Formula; Symmetry; System; Theory; Result
TiPdAl (0001) surface; P6_3/mmc; top layer Ti, then PdAl; DFT (r2SCAN); work function φ 3.07 eV
BaLu2O4; Pnma; chlorine-on-oxygen substitution (Cl_O), 4c site (0.29, 0.25, 0.85); hybrid DFT (HSE06); "trap level Et − Ev (0/+) 4.69 eV; trap depth Ec − Et (0/+) 0.03 eV"